Simulation summary

reaction Si2* → 2 Si* on Ni-terminated δ-Ni2Si(100) (axes b < a < c) / harmonic transition-state theory on optB88-vdW//rev-vdW-DF2 (remark: the same calculation in rev-vdW-DF2 missed its lab check on barriers; the saddle has no imaginary mode on a rigid slab) / 200 °C forward rate constant, log10(k/s⁻¹) 9.2 / 300 °C forward rate constant, log10(k/s⁻¹) 9.8 / 400 °C forward rate constant, log10(k/s⁻¹) 10.3
cyclo[CH(O)CHCH$_2$CH$_2$CHCH]* + O* → cyclo[CH(O)CHCH$_2$CHCHCH]* + OH* on Ir(211) / harmonic transition-state theory on optB88-vdW//rev-vdW-DF2 (remark: the same calculation in rev-vdW-DF2 missed its lab check on barriers) / 200 °C forward rate constant per site at unit coverages, log10(k/s⁻¹) -1.7 / 300 °C forward rate constant per site at unit coverages, log10(k/s⁻¹) 0.8 / 400 °C forward rate constant per site at unit coverages, log10(k/s⁻¹) 2.6 / log10 k$_b$ (s⁻¹ per site, unit coverages) at 300 °C -2.7
CHOH* dissociation into CH* and OH* on Rh(111) / harmonic transition-state theory on optB88-vdW//rev-vdW-DF2 (remark: the same calculation in rev-vdW-DF2 missed its lab check on barriers) / 200 °C forward rate constant, log10(k/s⁻¹) 7.3 / 300 °C forward rate constant, log10(k/s⁻¹) 8.2 / 400 °C forward rate constant, log10(k/s⁻¹) 8.9 / log10 k$_b$ (s⁻¹ per site, unit coverages) at 300 °C 2.9
Al(CH$_3$)$_2$I* dissociation into Al(CH$_3$)I* and CH$_3$* on Mo(111) / harmonic transition-state theory on RPBE//rev-vdW-DF2 / 200 °C forward rate constant, log10(k/s⁻¹) 6.5 / 300 °C forward rate constant, log10(k/s⁻¹) 7.6 / 400 °C forward rate constant, log10(k/s⁻¹) 8.3 / log10 k$_b$ (s⁻¹ per site, unit coverages) at 300 °C 8.0 / log10 of the reaction probability per gas-surface collision at 300 °C 0.0
reaction Al(CH3)3* → Al(CH3)2* + CH3* on Al/Ni-terminated NiAl(110) precovered with 7.5 Cl per nm², 0.94 nm² cell / harmonic transition-state theory on optB88-vdW//rev-vdW-DF2 (remark: the same calculation in rev-vdW-DF2 missed its lab check on clean surfaces' barriers) / 200 °C forward rate constant, log10(k/s⁻¹) 1.9 / 300 °C forward rate constant, log10(k/s⁻¹) 3.4 / 400 °C forward rate constant, log10(k/s⁻¹) 4.4 / common logarithm of the reaction probability per surface collision from the gas phase at 300 °C, layer blocking not included -7.4
the reaction CCHCHCC* → CHCHCC* + C* on Al/Rh-terminated RhAl(110) / harmonic transition-state theory on r2SCAN+rVV10//rev-vdW-DF2 (remark: the same calculation in rev-vdW-DF2 missed its lab check on barriers; the barrier may be too low, as DFT didn't follow the whole path) / 200 °C forward rate constant, log10(k/s⁻¹) -7.3 / 300 °C forward rate constant, log10(k/s⁻¹) -3.7 / 400 °C forward rate constant, log10(k/s⁻¹) -1.2 / log10 k$_b$ (s⁻¹ per site, unit coverages) at 300 °C 5.6
reaction Ti(CH3CH(CH3)O)2(NH3)* → Ti(CH3CH(CH3)O)(NH3)* + CH3CH(CH3)O* on N/Ti-terminated TiN(100) / harmonic transition-state theory on rev-vdW-DF2 (remark: this method missed its lab check on barriers) / 200 °C forward rate constant, log10(k/s⁻¹) -3.3 / 300 °C forward rate constant, log10(k/s⁻¹) -0.6 / 400 °C forward rate constant, log10(k/s⁻¹) 1.3 / log10 k$_b$ (s⁻¹ per site, unit coverages) at 300 °C 11.3
dissociation of star-shaped C4* into CCC* and C* on Ru(0001), star-C4: three bare carbon atoms around a fourth / harmonic transition-state theory on optB88-vdW//rev-vdW-DF2 (remark: the same calculation in rev-vdW-DF2 missed its lab check on barriers) / 200 °C forward rate constant, log10(k/s⁻¹) 6.6 / 300 °C forward rate constant, log10(k/s⁻¹) 7.8 / 400 °C forward rate constant, log10(k/s⁻¹) 8.6 / log10 k$_b$ (s⁻¹ per site, unit coverages) at 300 °C 1.0
the reaction Ta(HF)(NH)F* → Ta(NH)F* + HF* on N-terminated ε-TaN(10-11) / harmonic transition-state theory on RPBE//rev-vdW-DF2 (remark: freeing the products takes more than this barrier; a reactant or product has no intact minimum) / 200 °C forward rate constant, log10(k/s⁻¹) 11.1 / 300 °C forward rate constant, log10(k/s⁻¹) 11.5 / 400 °C forward rate constant, log10(k/s⁻¹) 11.8
SiCl$_2$CH$_2$CHCH$_2$(a) → CH$_2$CHCH$_2$(a) + SiCl$_2$(a), NiSi(111), Ni/Si termination / harmonic transition-state theory on rev-vdW-DF2 (remark: this method missed its lab check on barriers; the saddle has no imaginary mode on a rigid slab) / 200 °C forward rate constant, log10(k/s⁻¹) -1.8 / 300 °C forward rate constant, log10(k/s⁻¹) 0.8 / 400 °C forward rate constant, log10(k/s⁻¹) 2.6 / log10 k$_b$ (s⁻¹ per site, unit coverages) at 300 °C -3.1
reaction MoH2(Cp)* → MoH2* + (Cp)* on Mo/N-terminated β-Mo2N(001) / harmonic transition-state theory on rev-vdW-DF2 (remark: this method missed its lab check on barriers; no saddle, and the path may rise further) / 200 °C forward rate constant, log10(k/s⁻¹) -1.5 / 300 °C forward rate constant, log10(k/s⁻¹) 1.0 / 400 °C forward rate constant, log10(k/s⁻¹) 2.7 / log10 k$_b$ (s⁻¹ per site, unit coverages) at 300 °C 6.3
the reaction NH3* + F* → NH2* + HF* on Al-terminated γ-TiAl(110) / harmonic transition-state theory on optB88-vdW//rev-vdW-DF2 (remark: the same calculation in rev-vdW-DF2 missed its lab check on barriers; a lower minimum lies just before the saddle) / 200 °C forward rate constant per site at unit coverages, log10(k/s⁻¹) -3.4 / 300 °C forward rate constant per site at unit coverages, log10(k/s⁻¹) -0.6 / 400 °C forward rate constant per site at unit coverages, log10(k/s⁻¹) 1.4
*C$_2$H$_5$ + *O → *CH$_3$CH + *OH on Co(0001) / harmonic transition-state theory on rev-vdW-DF2 (remark: this method missed its lab check on barriers) / 200 °C forward rate constant per site at unit coverages, log10(k/s⁻¹) 2.1 / 300 °C forward rate constant per site at unit coverages, log10(k/s⁻¹) 4.1 / 400 °C forward rate constant per site at unit coverages, log10(k/s⁻¹) 5.5 / log10 k$_b$ (s⁻¹ per site, unit coverages) at 300 °C 4.6
splitting of CHCN* into CH* and CN* on the CoSi$_2$(111) surface with silicon as the outermost layer / harmonic transition-state theory on RPBE//rev-vdW-DF2 / 200 °C forward rate constant, log10(k/s⁻¹) -1.9 / 300 °C forward rate constant, log10(k/s⁻¹) 0.7 / 400 °C forward rate constant, log10(k/s⁻¹) 2.5 / log10 k$_b$ (s⁻¹ per site, unit coverages) at 300 °C 9.3
the reaction SiH3N(C(CH3)(NCH3))(CH3)* → Me-amd* + SiH3* on Si-terminated MnP-type RhSi(011) (axes b < a < c), Me-amd: N,N'-dimethylacetamidinate / harmonic transition-state theory on optB88-vdW//rev-vdW-DF2 (remark: the same calculation in rev-vdW-DF2 missed its lab check on barriers; a lower path, on which other bonds change too, may exist; it probably has a faster way to split; only an estimate, as no saddle converged) / 200 °C forward rate constant, log10(k/s⁻¹) 6.8 / 300 °C forward rate constant, log10(k/s⁻¹) 7.9 / 400 °C forward rate constant, log10(k/s⁻¹) 8.6 / log10 k$_b$ (s⁻¹ per site, unit coverages) at 300 °C -0.7 / log10 of the reaction probability per gas-surface collision at 300 °C 0.0
Al–Cl bond cleavage (Al(N(CH$_3$)$_2$)3Cl* → Al(N(CH$_3$)$_2$)3* + Cl*) on the Al/Co termination of CoAl(110) / harmonic transition-state theory on rev-vdW-DF2 (remark: this method missed its lab check on barriers) / 200 °C forward rate constant, log10(k/s⁻¹) 8.6 / 300 °C forward rate constant, log10(k/s⁻¹) 9.5 / 400 °C forward rate constant, log10(k/s⁻¹) 10.1 / log10 k$_b$ (s⁻¹ per site, unit coverages) at 300 °C 2.4